| formula | symmetry | system | functional | result | lab value |
|---|---|---|---|---|---|
| 3C-GeC | - | +2% (001) biaxial strain, out-of-plane dimension fixed | HSE06@PBE | calculated band gap Eg 2.19 eV | - |
| Fe3 Mn1 | P4/mmm | - | MEAM (force field) | E − E(Cmmm) -26.82 meV per atom | - |
| Si2 Y1 | P6/mmm | - | PET-MAD-S 1.6 (machine-learned potential) | VRH shear modulus G 29.20 GPa; polycrystalline Young's modulus (Hill) 78.24 GPa; C11 118.0 GPa; C12 89.57 GPa; C13 42.23 GPa; C33 149.4 GPa | - |
| F2 O4 W1 Zr1 | Pmmm | - | PET-OMAD-S (machine-learned potential) | VRH shear modulus G 70.58 GPa; polycrystalline Young's modulus (Hill) 182.4 GPa | - |
| Co1 O1 Pd1 S1 | R3m | (112̄0) in-plane biaxial strain of +1% | GGA-PBEsol | calculated band gap Eg 0.00 eV | - |
| Cl2 Ni1 O2 Sn1 | - | freestanding sheet, uniaxially strained by +1.5% along a shortest lattice vector | PBE+U | magnetization M 0.33 Bohr magnetons per atom | - |
| rutile SnO₂ | P4₂/mnm | 8 GPa | GW (G0W0@PBE) | calculated Eg^dir 2.755 eV | SnO2 (tetragonal, P42/mnm) at ambient pressure: band gap = 3.6 eV |
| Ba2 O6 Sc1 Ta1 | P4/mmm | +1.5% [100] uniaxial strain | GGA-PBEsol | strain energy 2.596 meV per atom; axial stress under uniaxial loading (tensile positive) 4.137 GPa | - |
| Al1 La2 Lu1 O6 | Pm | - | SevenNet-0 (machine-learned potential) | heat of formation -3.38 eV/atom | - |
| TeSe | P3221 | +0.8% biaxial strain in the (0001) plane | PET-OMat-S+D3(BJ) (machine-learned potential) | average volume per atom 28.5 Å³ per atom | - |
| Mg1 Sn1 Te2 | R3̄m | 3 GPa | DFT-LDA | average volume per atom 27.0 Å³ per atom | - |
| BNO4 | I-4 | - | GGA-PBEsol | VRH shear modulus G 97.43 GPa; polycrystalline Young's modulus (Hill) 230.4 GPa; C11 245.1 GPa; C12 -7.83 GPa; C13 103.2 GPa | - |
| Ag1 Br1 Cl1 Na1 | R3m | - | r²SCAN | average volume per atom 23.3 Å³ per atom | - |
| Co3 Cu3 Fe1 Nb1 | P4̄m2 | -3.6% [001] uniaxial strain | GGA-PBEsol | strain averaged over the two transverse directions 1.461 % | - |
| Rb2 Te1 | P6₃/mmc | - | HSE | calculated band gap Eg 2.54 eV | Rb2 Te1 (phase not stated): band gap = 3.3 eV |
| Ag2 Al1 H8 Y1 | I4̄ | - | GGA-PBEsol | heat of formation -0.04 eV/atom | - |